Relaxed structures from a DFT study of a Si dangling bond (backed by two Si and one O) near the interface of HfSiO4 on Si(001)

They can include metastable forms and reference structures, such as a clean host or a free molecule. Learned potentials proposed many of the starting structures, and made any amorphous part.

A reaction's end (H6Hf19O88Si123), relaxed in HSE06:
236
Lattice="10.8885 0 0 0 10.8885 0 -1.2979 0.0441 32.6726" pbc="T T T"
O 1.205 3.937 0.097
O 3.605 6.817 0.1
O 9.258 1.426 0.163
Si 4.834 5.772 0.446
Si 0.256 5.225 0.473
Si 5.632 10.246 0.46
Si 8.117 2.499 0.639
Si 7.435 8.656 0.646
Si 10.358 0.344 0.709
Si 2.558 7.924 0.734
Si 2.284 2.886 0.766
Si 9.336 4.181 1.742
Si 6.491 1.238 1.771
Si 6.459 6.872 1.804
Si 3.853 4.151 1.913
Si 3.85 9.527 1.865
Si 9.194 9.572 1.9
Si 1.05 1.412 2.06
Si 1.111 6.729 2.071
Si 7.897 5.489 3.095
Si 5.201 2.685 3.155
Si 10.565 8.173 3.232
Si 2.478 10.884 3.239
Si 7.861 0.028 3.288
Si 10.587 2.847 3.297
Si 5.133 8.148 3.286
Si 2.515 5.43 3.391
Si 6.573 4.085 4.5
Si 3.818 1.385 4.58
Si 9.232 1.426 4.606
Si 9.2 6.815 4.571
Si 1.09 9.524 4.574
Si 6.508 9.531 4.623
Si 1.09 4.101 4.688
Si 3.832 6.827 4.701
Si 10.622 0.033 5.915
Si 5.228 5.426 5.94
Si 5.155 0.022 5.96
Si 2.454 2.709 5.981
Si 7.887 2.769 5.955
Si 10.586 5.487 5.961
Si 2.433 8.196 5.987
Si 7.872 8.167 5.964
Si 1.084 1.354 7.332
Si 6.528 1.39 7.298
Si 3.833 4.092 7.295
Si 9.25 4.112 7.331
Si 1.065 6.834 7.318
Si 6.54 6.796 7.343
Si 3.798 9.558 7.34
Si 9.261 9.551 7.274
Si 7.893 0.012 8.632
Si 2.456 5.463 8.633
Si 2.441 0.015 8.709
Si -0.275 2.736 8.677
Si 5.182 2.746 8.66
Si 7.902 5.455 8.712
Si -0.282 8.203 8.656
Si 5.162 8.175 8.682
Si 3.834 1.398 10.019
Si 9.227 1.364 10.014
Si 1.117 4.109 10.007
Si 3.785 6.812 10.035
Si 9.265 6.851 10.03
Si 1.075 9.521 10.046
Si 6.551 9.544 10.022
Si 6.521 4.087 10.055
Si -0.24 5.489 11.347
Si 5.193 0.033 11.366
Si 7.86 2.692 11.401
Si 2.505 2.778 11.368
Si 5.158 5.467 11.396
Si 2.433 8.164 11.416
Si 7.898 8.184 11.405
Si -0.308 10.884 11.362
Si 1.119 1.367 12.606
Si 9.261 4.113 12.628
Si 3.844 9.554 12.703
Si 6.496 1.348 12.826
Si 3.842 4.118 12.808
Si 1.08 6.802 12.803
Si 6.517 6.823 12.755
Si 9.24 9.549 12.784
Si -0.216 2.755 13.883
Si 2.455 0.038 13.989
Si 7.876 5.383 14.026
Si -0.313 8.163 14.144
Si 5.189 8.243 14.119
Si 5.163 2.742 14.217
Si 2.484 5.478 14.177
Si 7.852 10.853 14.186
Si 9.313 1.464 15.237
Si 1.076 4.022 15.369
Si 9.112 6.792 15.423
Si 1.153 9.568 15.381
Si 3.686 1.379 15.488
Si 3.872 6.878 15.518
Si 6.61 4.068 15.553
Si 6.534 9.484 15.672
Si -0.125 0.239 16.547
Si -0.464 5.25 16.573
Si 5.633 5.874 16.686
Si 8.354 2.946 16.768
Si 2.751 8.53 16.801
Si 4.908 10.788 16.814
Si 2.033 2.454 16.859
Si 7.34 7.529 16.869
O 9.365 4.171 17.204
H -0.394 8.063 17.169
O 0.912 1.294 17.308
O 3.851 9.646 17.505
H -0.698 8.572 17.63
H 9.953 10.472 17.596
O 0.404 6.002 17.713
O 5.357 0.811 18.105
O 8.21 2.034 18.081
H 5.245 5.513 18.071
O 2.372 2.977 18.35
O 2.1 8.175 18.255
O 7.668 7.539 18.477
Hf 0.585 7.154 19.26
O 3.157 0.656 19.614
Si 4.786 1.01 19.6
O -0.332 0.449 19.836
O 9.922 8.551 19.83
Hf 8.83 1.726 19.947
Hf 3.206 9.427 19.885
Hf 1.527 2.116 19.977
O 9.805 5.89 19.998
O -0.114 3.264 20.147
O 4.156 7.743 20.086
O 5.085 2.462 20.214
O 7.493 0.403 20.305
O 4.322 5.064 20.25
O 1.936 6.293 20.325
O 1.281 9.252 20.287
O 8.329 3.642 20.435
Hf 8.245 7.297 20.363
Si -0.217 9.85 20.517
O 5.195 10.55 20.473
Si 9.715 4.395 20.711
Si 3.507 6.39 20.733
Si 4.245 3.634 21
O 2.707 3.186 21.084
O 7.587 8.995 21.268
Si 6.616 10.37 21.443
O 7.051 6.236 21.663
O 1.388 0.965 21.882
O 3.163 9.771 22.048
O 9.326 1.659 22.102
O -0.59 9.91 22.079
O 9.954 4.742 22.284
O 3.615 6.594 22.31
O 9.282 7.367 22.35
O 4.905 3.886 22.492
O 5.733 9.253 22.609
Si 2.661 0.305 22.709
O 6.916 0.567 22.659
O 3.825 1.362 22.925
Si 8.018 1.671 23.12
Si 9.656 6.041 23.216
Hf 7.343 8.011 23.193
Hf -0.181 0.413 23.316
Hf 6.558 5.044 23.326
Hf 4.129 8.202 23.332
O 7.335 3.11 23.363
O 5.736 6.971 23.893
O 2.084 7.996 24.033
O 8.252 5.898 24.054
O 1.845 10.908 24.093
Hf 4.566 2.693 24.197
O 0.044 6.19 24.17
O 8.906 1.004 24.351
O 7.855 9.135 24.664
Si 1.333 6.825 24.884
O 5.664 1.321 25.024
O -0.236 10.046 24.958
O 5.624 4.386 25.164
O 2.426 5.673 25.23
O 3.962 9.216 25.178
O 3.008 3.131 25.326
Hf 1.732 9.442 25.721
Hf 8.857 10.327 25.799
Si 2.524 4.395 26.215
O 0.943 7.692 26.192
Si 5.905 1.105 26.582
Si 4.514 9.281 26.703
O 7.438 0.679 26.92
O 1.074 4.268 26.946
O -1.066 1.177 26.968
O 5.634 8.174 27.076
O 5.052 10.742 27.083
Hf 5.712 4.428 27.211
O 1.195 10.643 27.211
O 5.633 2.502 27.307
O 3.591 4.612 27.448
O 8.977 9.186 27.415
O 3.149 9.118 27.535
O 7.627 4.719 27.74
Si 0.201 0.775 27.831
O 1.122 2.012 28.413
O 5.183 6.145 28.647
Si 5.788 7.655 28.628
Hf 8.402 1.096 28.682
Hf 0.595 4.092 28.787
O 9.565 3.208 28.887
Si 8.469 8.896 28.91
Si 8.644 4.596 28.988
O 7.372 7.692 28.997
O 3.527 0.842 29.083
O -0.925 5.603 29.07
O -0.593 0.299 29.194
O 7.842 10.269 29.477
Si 2.3 1.692 29.591
O 5.255 3.814 29.56
O 4.893 8.56 29.597
Hf 3.679 5.039 29.71
O 1.613 5.711 29.652
Hf 3.343 9.779 29.686
O 7.175 2.078 29.788
O -1.094 8.503 29.83
O 2.402 3.305 29.896
O 1.607 8.782 29.937
O 7.725 4.551 30.331
Si 6.554 3.4 30.436
Hf 0.169 7.01 30.408
O 1.568 0.667 30.621
Hf 0.185 10.096 30.752
O 3.97 5.385 31.6
O 3.851 10.259 31.585
O -0.942 6.092 31.74
O 6.132 3.188 31.972
H 6.567 8.299 31.952
O 0.414 8.415 32.066
O -1.036 10.777 32.074
H 1.681 2.231 32.34
